DFT results

Crystal; Symmetry; Case; Theory; Result
RbNb3Se3; P21/m; -; r2SCAN; volume 26.2 Å3/atom
SnFeCuLiS₄; I4̄, No. 82; -; r2SCAN with the gap of HSE06, with independent particles; "imaginary refractive index k of the film at 193 nm 1.13; n (film, λ = 193 nm) 2.38"
AlH2SICl2; P21; -; r2SCAN+rVV10; volume 23.6 Å3/atom
SnGa₄Zn₆Rb₄Sb₁₂; I4̄3m, No. 217; temperature: 600, bands: hse06, carriers: holes, doping: 19; AMSET without the carriers' screening of phonons (r2SCAN's bands fitted to HSE06's, with spin-orbit coupling); "AMSET thermopower at 600 K for 10¹⁹ cm⁻³ hole doping 422 μV/K; AMSET power factor S²σ at optimal hole doping at 600 K 22.6 μW/(cm K²); p-type PF_max (AMSET, best axis, 600 K) 22.6 μW/(cm K²); ratio of the maximum p-type power factor along the best axis to the worst-axis power factor at the same carrier concentration (AMSET, 600 K) 1.0; maximum p-type thermoelectric figure of merit at 600 K (assumed κL) 0.93"
Sn8Si4TeSe5S10; P1; -; G0W0@r2SCAN (with r2SCAN's spin-orbit coupling added); "calculated lowest direct G₀W₀ quasiparticle gap including SOC 2.28 eV; lowest direct bandgap relative to the fundamental bandgap (one-shot GW with spin-orbit interaction) 0.00 eV"
Ni4O5; I4/m; (130) surface; r2SCAN; surface energy γ 1.02 J/m2
(100)-oriented half-Heusler BiPdLa surface; -; -; r2SCAN; surface energy γ 0.82 J/m2
AgSe; F-43m; wavelength: 633, thickness: 10; r2SCAN; "red–green coordinate a* -8; b* 42; chroma in the L*a*b* color space 43; solar absorptivity of a planar surface 28 %; T_vis (daylight, 10 nm thick film) 86 %; photon-energy span of the hyperbolic band 0.00 eV"
LaThBiTe; P4/nmm; -; r2SCAN; bulk elastic modulus 65 GPa
MgSrLiNaF₆; Pc, No. 7; -; r2SCAN; volume 11.7 Å3/atom
Sn₃Th₃Lu₂B; P6₃/mcm, No. 193; spin-orbit: if heavy; the Boltzmann equation for a metal (r2SCAN, scaled by Ziman's formula, with PBEsol's spin-orbit correction); Ziman resistivity ρe-ph at T = 77 K (r²SCAN plus SOC correction, if any) 20.96 μΩ cm
CuMgVO₅H; P2₁2₁2₁, No. 19; -; r2SCAN; "density 3.98 g/cm³; energy above the convex hull of competing phases 43 meV/atom; cohesive energy 4.98 eV per atom"